Computed values

DFT (r2SCAN) predicts that Ti at the Σ9 (221)[1-10] symmetric tilt grain boundary in bcc Mo (substituting for Mo, 3.36 solute atoms per nm²) has a shortest Ti-Mo distance of 2.71 Å, a Bader charge of the Ti solute of 1.26 e and an expansion normal to the boundary, relative to the clean one of 0.00 Å.

DFT (r2SCAN) predicts that an O atom (bonded to 4 In; 3.40 Å from the defect) at an O vacancy with one H 2.3 Å away (charge -1; as H on metal; the missing O was bonded to 3 In and 1 Ga; the metals nearest to the vacant site are Ga at 1.8 Å, In at 2.1 Å, In at 2.3 Å, In at 2.7 Å and Zn at 3.0 Å) in a-InGaZnO (In:Ga:Zn = 3:1:2) (remark: such values missed their lab check; a learned potential made the glass; the structure isn't a minimum in HSE06; it may ionize in a larger cell; metals trap two of the electrons, and in HSE06 such forms are almost never as stable as charge +1) has a quadrupole coupling C_Q of ¹⁷O of 3.39 MHz and a field-gradient asymmetry η of 0.59.

RPBE on rescaled r2SCAN geometries predicts that F trapped at a vacancy of Si in MoSi2 (I4/mmm) (remark: not checked against measurements) has a log10 of the vacancies per host atom needed to trap half of the F (100 °C) of -55.2, a log10 of the vacancies per host atom needed to trap half of the F (400 °C) of -30.7 and a log10 of the vacancies per host atom needed to trap half of the F (800 °C) of -19.3.

RPBE//rev-vdW-DF2 predicts that the reaction NiCp(NO)(g) + 2 SiH3CH3(g) → NiSi2(s) + 3/4 CpH(g) + 5/8 C2H2(g) + HCN(g) + CO(g) + 41/8 H2(g) (remark: this method missed its lab check, putting depositions too far uphill) has an electronic reaction energy of 2.43 eV, a reaction free energy with each gas at 1 bar (200 °C) of -1.49 eV, a reaction free energy with each gas at 1 bar (300 °C) of -2.17 eV and a reaction free energy with each gas at 1 bar (400 °C) of -2.86 eV.

HSE06 on r2SCAN geometries predicts that a Ga atom (bonded to 4 O; 2.86 Å from the defect) at interstitial H (charge +1; as a hydroxyl; nearest metals Ga at 2.3 Å, In at 2.4 Å, Ga at 2.5 Å, In at 2.7 Å and Ga at 2.8 Å) in a-In-Ga-O (cation ratio In:Ga = 1:5) (remark: such values missed their lab check; a learned potential made the glass) has a quadrupole coupling C_Q of ⁷¹Ga of -17.3 MHz.

RPBE gives the H interstitial next to a Se atom occupying a S lattice site in 2H-MoS2 (2H polytype, at the measured lattice, charge +1, C3v symmetry, local vibrational mode: the highest of 2, mainly a stretch of S-H) a harmonic wavenumber of 2385 cm-1.

DD-PBE0 on HSE06 geometries predicts that the F interstitial next to antisite Si on the C sublattice in 4H-SiC (P6_3mc, #186) (4H polytype, charge 0, spin 1/2, on the hexagonal site of C, about Cs symmetry, nucleus: Si with 3 C at 1.84 to 1.91 Å, 1 F at 2.07 Å and 1 Si at 2.22 Å, 2.22 Å from the atom with the most spin) (remark: this charge is never the stable one) has a net spin on the atom (in its Voronoi cell) of 0.077 electrons.

PBEsol on HSE06 geometries gives the H interstitial next to an Al atom occupying a Ti lattice site in anatase TiO2 (charge +1, spin 1/2, about Cs symmetry, nucleus: Ti with 6 O at 1.87 to 2.35 Å, 2.35 Å from the atom with the most spin) (remark: a lower, rearranged state exists) an isotropic ⁴⁷Ti hyperfine coupling a of 1.26 MHz, an axial ⁴⁷Ti hyperfine coupling b (A∥ = a + 2b) of -0.03 MHz, a quadrupole coupling eQVzz/h of ⁴⁷Ti of 28.7 MHz and a net spin on the atom (in its Voronoi cell) of -0.009 electrons.

RPBE gives TiN(111), with a full layer of O in the places of the next N, and H on one O in three (remark: an idealized termination) a work function of 3.57 eV.

r2SCAN+rVV10 predicts that a short-circuited IrAl(110)/ZrO2(001)/IrAl(110) capacitor with a ferroelectric Pca2_1 film (8 cation planes thick, CsCl-type IrAl strained to fit the film, abrupt single-domain model, polarization counted from cubic fluorite, polarized from bottom to top, with one O moved from the film's outermost layer into the electrode at the bottom interface, one per 80 Å², neutral cell, planes counted from the interface that the polarization points away from) (remark: not checked against measurements; an electrode reconstructed) has a density of states at the Fermi level in cation plane 7 of 0.0027 per eV per cation and a density of states at the Fermi level in cation plane 8 of 0.051 per eV per cation.

PBEsol on r2SCAN geometries predicts that vacancy-assisted Sc migration in TiAl3 (I4/mmm, #139) (Al-site substitutional–vacancy pair, vacancy also on the Al site) (remark: the same calculation in r2SCAN missed its lab check; an upper bound) has an activation energy of diffusion at a fixed vacancy concentration of 0.94 eV.

DFT (PBEsol) predicts that diffusion of the pair of substitutional Ru and a vacancy on Cu sites along the (211) twin boundary in θ-CuAl2 (remark: not checked against measurements) has a segregation energy from the same defect in bulk CuAl2 (negative if bound) of -0.63 eV.

r2SCAN + Landauer transport gives phosphorus replacing aluminum at a Σ5 (210)[001] symmetrical tilt boundary in CsCl-structured RuAl (boundary loaded with 0.84 solute atoms per nm²) (remark: this method missed its lab check on pure metals' clean boundaries; may not be converged) a specific resistance added to the clean boundary's of 0.18 fΩ m², a specific resistance of 1.99 fΩ m², a mean electron reflection probability of 72.7 % and a Landauer conductance per area of 0.3651 ×10¹⁵ S/m².

r2SCAN+rVV10 gives the reaction Si-O + NH3 → Si-NH2 + H-O of one molecule with one Si-O bond in glassy Hf2Si2O5N2 (at one 1.59 Å bond picked as typical, with the attacked Si bonded to 4 O, and the leaving O to 1 Si and 1 Hf at an angle of 129° to the bond, before the molecule comes) (remark: a learned potential made the glass) a Bader charge of the attacked Si of 3.24 e and a Bader charge of the leaving O of -1.50 e.

DFT (LDA) predicts that magnesium and niobium co-doped tetragonal-phase ZrO2 (P42/nmc), at 6.25% and 12.5% of cation sites, respectively (no applied stress, one SQS realization with cell contents Zr26Nb4Mg2O64) (remark: not checked against measurements) has a mean optical permittivity of 5.68.

r2SCAN on HSE06 geometries gives the Cu interstitial next to a Lu atom occupying a Hf lattice site in m-HfO2 (charge +1, spin 1/2, about C1 symmetry, nucleus: Cu with 4 O at 1.90 to 1.92 Å and 2 Hf at 2.55 Å, part of the defect and with the most spin) (remark: transition-metal guests' couplings missed their lab check; the orbital term is left out, and may be large) an axial ⁶³Cu hyperfine coupling b (A∥ = a + 2b) of -224 MHz.

PBE0-D3(BJ) on r2SCAN+rVV10 geometries gives the reaction Na-O + H2 → Na-H + H-O of one molecule with one Na-O bond in glassy Na2Si2O5 (at one 2.34 Å bond picked for a low transition state and for a low product, with the attacked Na bonded to 4 O, and the leaving O to 1 Si and 3 Na at angles of 101°, 104° and 135° to the bond) (remark: a learned potential made the glass; the attacked bond doesn't fully break) a calculated gap of the cell at Γ (at the transition state) of 5.55 eV and a calculated gap of the cell at Γ (in the product) of 5.33 eV.

binary-encounter-Bethe (BEB) theory on G0W0 levels//ωB97X-D3(BJ) gives gaseous C6H5F (name: fluorobenzene) (remark: not checked against measurements) a total electron-impact ionization cross section at 10 eV of 0.136 Å², a total electron-impact ionization cross section at 12 eV of 0.724 Å², a total electron-impact ionization cross section at 15 eV of 1.93 Å², a total electron-impact ionization cross section at 20 eV of 4.68 Å², a total electron-impact ionization cross section at 30 eV of 9.17 Å² and a total electron-impact ionization cross section at 50 eV of 13.1 Å².

harmonic transition-state theory on rev-vdW-DF2 gives the dissociation of adsorbed N2H4 into adsorbed NH2NH and H on Ir(211) at an EtCp precoverage of 1.6 nm⁻² (cell cross-section 1.82 nm^2) (remark: this method missed its lab check on clean surfaces' barriers; any barrier to entering the layer is left out) a log10 of the reaction probability per collision from the gas (300 °C, if the layer doesn't block it) of 0.0.

DFT (LDA) predicts that monoclinic (P21/c) Hf0.5Zr0.5O2 with C on 1.56% of the anion sites and compensating vacancies on 1.56% of the O sites (stress-free, one quasi-random Hf16Zr16CO62 cell) (remark: not checked against measurements) has a mean optical permittivity of 5.27.

RPBE//r2SCAN+rVV10 predicts that the reaction Co* + 2 F* + 2 CH4(g) → Co vacancy + Co(CH3)2(g) + 2 HF(g) at a top Co atom (originally bonded to 5 F) on CoF2(110) (1.25 nm^2 surface supercell) (remark: r2SCAN+rVV10 missed its lab check on which materials etch; its electronic state is in doubt) has an overall reaction energy per atom removed of 4.80 eV.

DFT (r2SCAN) gives an O atom (bonded to 3 In and 1 Zn; 3.49 Å from the defect) at an O vacancy holding one H (charge +1; as H on metal; the missing O was bonded to 2 In and 2 Zn; nearest metals Zn at 2.0 Å, In at 2.1 Å, Zn at 2.1 Å, In at 2.5 Å and Zn at 2.9 Å) in amorphous In-Zn oxide (In:Zn = 1:2) (remark: such values missed their lab check; a learned potential made the glass; the sign means little, as η is near 1) a quadrupole coupling C_Q of ¹⁷O of -2.54 MHz and a field-gradient asymmetry η of 0.97.

DFT (r2SCAN) predicts that the H interstitial next to a Sn atom occupying a Ga lattice site in GaN (total magnetization (μB): 0 for q = +2, 1 for q = +1, metastable minimum for q = +2) (remark: one charge is never the lowest (negative U); the pair isn't bound at some charges; from an extrapolated curve; such values missed their lab check) has a relaxation energy (charge +1, from the geometry of charge +2) of 1.60 eV.

G0W0@ωB97X-D3(BJ)//ωB97X-D3(BJ) predicts that gaseous RuCl(OH) (name: chloro(hydroxo)ruthenium) (remark: not checked against measurements) has a binding energy of occupied level 1 (counted from the highest, with levels of like energy grouped) of 9.7 eV, a binding energy of occupied level 2 (counted from the highest, with levels of like energy grouped) of 9.7 eV, a binding energy of occupied level 3 (counted from the highest, with levels of like energy grouped) of 10.0 eV, a binding energy of occupied level 4 (counted from the highest, with levels of like energy grouped) of 10.4 eV, a binding energy of occupied level 5 (counted from the highest, with levels of like energy grouped) of 11.2 eV and a binding energy of occupied level 6 (counted from the highest, with levels of like energy grouped) of 11.7 eV.

HSE06 ΔSCF predicts that an O atom (bonded to 3 Hf at 2.06 to 2.19 Å; 3.7 Å from the defect's centre; 1.9 Å into the amorphous HfO2 from the interface) at a Ge dangling bond (backed by three Ge) (charge 0; spin moment 1 μB; 0.4 Å into the Ge from the interface) in a stack of HfO2 on Ge(001) (remark: atoms' shifts narrowly missed their lab check; one small model of the interface; the mean of any spin-split line; includes a wider rearrangement of the stack) has a core-level O 1s binding-energy shift (relative to the same atom without the defect) of 0.30 eV.

r2SCAN ΔSCF gives a Ga atom (neighbours O at 1.80, 1.88, 1.88 and 1.88 Å; nearest metal Zn at 2.96 Å) in amorphous Ga-Zn oxide (Ga:Zn = 1:1) (defect-free, quenched sample 7) (remark: not checked against measurements; a learned potential made the glass) a core-level Ga 2p binding-energy shift (relative to its element's mean in the defect-free film) of -0.14 eV.

r2SCAN+rVV10 predicts that wurtzite ZnO containing 25 at.% cadmium relative to total cations ((0001) film, 0% epitaxial strain, one Zn36Cd12O48 SQS supercell) has a volume per cation site of 25.30 Å³, a c/a ratio of 1.598, a mean internal parameter u of 0.3824 and a mean in-plane stress (positive if tensile) of 0.0 GPa.

r2SCAN+rVV10 predicts that the etch step (*O)Si(OH)3 + H2O(g) → *OH + Si(OH)4(g) (H2O breaking the last Si-O back bond, with a neighbouring group of the surface as the proton's relay; once the site has reacted with 2 H2O) on amorphous SiO2 with a free OH density of 1.4 nm⁻² (Si site with initial Si-O bond lengths of 1.62, 1.63, 1.63 and 1.64 Å, cleavage of the 1.64 Å bond, 1.45 nm² surface cell) (remark: one patch of a glass that a learned potential made; one site of one small amorphous model; the surface is metastable, as it has a lower form) has a length of the new O-H bond in the product (shorter of two) of 0.96 Å and a length of the new O-H bond in the product (longer of two) of 0.97 Å.

BEEF-vdW on rev-vdW-DF2 geometries gives an ordered monolayer of the carboxylic acid C13H26O2 (R-COOH → RCOO* + H*, R = dodecyl, H* on a surface anion) on clean RuO2(110) (molecules packed at 2.55 per nm², 1 to a cell) (remark: not checked against measurements; r2SCAN+rVV10's magnetism here may be an artefact) a work function of the uncoated surface of 5.78 eV.

DFT (r2SCAN) predicts that vacancy-assisted Hf migration in Al (Fm-3m, #225) (Al-site substitutional–vacancy pair, vacancy also on the Al site) (remark: not checked against measurements) has a migration barrier (in all three dimensions) of 1.55 eV, a top of the highest hop in which the guest moves (above the lowest guest-vacancy pair) of 1.55 eV and a solute-vacancy binding energy (positive if they attract) of 0.12 eV.

RPBE + transition-state theory with r2SCAN vibrations predicts that interstitial Mo in Al8Mo3 (C2/m, #12) (beta = 101°) (remark: the same calculation in r2SCAN missed its lab check on diffusion in compounds; its lowest form is Mo on Al's site plus Al interstitial; a lower path may exist) has a log10 of the defect's own diffusion coefficient in cm²/s at 300 °C (along b) of -9.8.

r2SCAN on r2SCAN+rVV10 geometries predicts that the reaction Hf-O + HBr → Hf-Br + H-O of one molecule with one Hf-O bond in glassy HfSiO4 (one bond chosen as representative, 2.02 Å long, coordination 6 O at the attacked Hf and 3 Hf at the leaving O, angles to the bond at that O 113° and 147°) (remark: the same calculation in r2SCAN+rVV10 missed its lab check on reaction energies; a learned potential made the glass; other bonds change too; the search is unsure in glasses with a metal; the molecule splits at another bond first; the attacked bond doesn't fully break) has a reaction energy (from the free gas and the empty glass, negative if favourable) of 1.28 eV.